Calculated properties

* M′-type NdTaO4, (010) in-plane biaxial strain of +2%, no out-of-plane cell relaxation: PET-OMat-S (machine-learned potential) strain energy per atom 12.48 meV per atom, mean in-plane stress σ∥ (positive = tensile) 7.055 GPa
* Mo3ReS8, sheet, +2% biaxial strain in its plane: PET-OMat-S (machine-learned potential) strain energy per atom 10.28 meV per atom, mean in-plane 2D stress (positive = tensile) 2.724 N/m
* TiO2 (space group Fd-3m), biaxially strained by +1.2% in the (001) plane: GFN1-xTB (tight binding) strain energy per atom 1.073 meV per atom, mean in-plane stress σ∥ (positive = tensile) 0.676 GPa
* TaWCo6 (space group P-6m2), [11-20] axis strained uniaxially by +2.4%: PET-MAD-S 1.6 (machine-learned potential) strain energy per atom 6.808 meV per atom, uniaxial stress (+ tensile, − compressive) 7.743 GPa
* In6AlAs7 (space group I-4m2), [110] axis strained uniaxially by -4.5%: DFT-PBEsol strain energy per atom 8.235 meV per atom, uniaxial stress (+ tensile, − compressive) -2.021 GPa
* Ba3Cd2As4 (space group C2/m), [010] axis strained uniaxially by -2.4%: DFT-PBE strain energy per atom 3.323 meV per atom, uniaxial stress (+ tensile, − compressive) -1.405 GPa
* CuInPI (space group I2_12_12_1), biaxially strained by +3% in the (100) plane: DFT-PBEsol strain energy per atom 6.513 meV per atom, mean in-plane stress σ∥ (positive = tensile) 1.315 GPa
* MgI2 (space group R-3m), biaxially strained by -1.6% in the (0001) plane: PBE+D4 strain energy per atom 3.399 meV per atom, mean in-plane stress σ∥ (positive = tensile) -1.031 GPa
* PbSnO2, nanosheet, biaxial in-plane strain ε = +2%: WC strain energy per atom 5.065 meV per atom, mean in-plane 2D stress (positive = tensile) 1.201 N/m
* alpha2-Ti3Ga, [11-20] axis strained uniaxially by -0.75%: DFT (r2SCAN) strain energy per atom 0.307 meV per atom, uniaxial stress (+ tensile, − compressive) -0.929 GPa
* TaNbP2 (space group Pc), -0.75% biaxial strain in the (001) plane: DFT-PBEsol strain energy per atom 2.466 meV per atom, mean in-plane stress σ∥ (positive = tensile) -3.213 GPa
* Li2MnF6 (space group P-31c), uniaxial [0001] strain of +4.5%, laterally clamped: MACE-MPA-0 (machine-learned potential) strain energy per atom 4.177 meV per atom, uniaxial stress (+ tensile, − compressive) 2.491 GPa
* CuGaW2O8 (space group P2), [100] axis strained uniaxially by -3%: DFT-PBE strain energy per atom 5.425 meV per atom, uniaxial stress (+ tensile, − compressive) -4.952 GPa
* FePtNi6 (space group P4/mmm), +3% uniaxial strain along [110], other dimensions held: MACE-MPA-0 (machine-learned potential) strain energy per atom 10.85 meV per atom, uniaxial stress (+ tensile, − compressive) 9.395 GPa
* ZrSi3O8 (space group Fmm2), uniaxial [001] strain of -3%, laterally clamped: rigid-ion Morse (force field) strain energy per atom 8.303 meV per atom, uniaxial stress (+ tensile, − compressive) -4.098 GPa
* GaBNSb (space group P3m1), under +1.8% shear between [11-20] and [1-100]: PET-OMat-S (machine-learned potential) strain energy per atom 0.872 meV per atom, shear stress τ 1.050 GPa
* SnSiGe2 (space group P31m), biaxially strained by -3% in the (0001) plane: PET-OMat-S (machine-learned potential) strain energy per atom 19.97 meV per atom, mean in-plane stress σ∥ (positive = tensile) -4.254 GPa
* defect chalcopyrite CdGa2Te4 (space group I-4), +2.4% biaxial strain in the (001) plane: DFT-PBEsol strain energy per atom 3.626 meV per atom, mean in-plane stress σ∥ (positive = tensile) 0.778 GPa
* Ta2O5 (space group Pmm2), biaxially strained by -2% in the (001) plane: DFT-PBE strain energy per atom 11.90 meV per atom, mean in-plane stress σ∥ (positive = tensile) -7.238 GPa
* Mg2ZnO3 (space group C2/m), biaxially strained by -2% in the (001) plane: DFT-PBEsol strain energy per atom 8.511 meV per atom, mean in-plane stress σ∥ (positive = tensile) -7.218 GPa
* WMo (space group C2/m), [010] axis strained uniaxially by +1%: EAM (force field) strain energy per atom 1.760 meV per atom, uniaxial stress (+ tensile, − compressive) 3.571 GPa
* PtNiGeSi (space group P21/m), -2.25% biaxial strain in the (100) plane, other dimensions held: PET-OMAD-S (machine-learned potential) strain energy per atom 16.98 meV per atom, mean in-plane stress σ∥ (positive = tensile) -9.145 GPa
* BaSrTi2O6 (space group P4mm), -1.6% uniaxial strain along [110]: rigid-ion Morse (force field) (remark: doubtful) strain energy per atom 2.525 meV per atom, uniaxial stress (+ tensile, − compressive) -4.096 GPa
* AlTaSe2Te2, sheet, -1.5% uniaxial strain along a shortest lattice vector: DFT-PBE (remark: doubtful) strain energy per atom 2.013 meV per atom